HfZrSnS6 (Cm), +1% biaxial strain in the (001) plane / rVV10 / atomic volume 23.7 Å^3/atom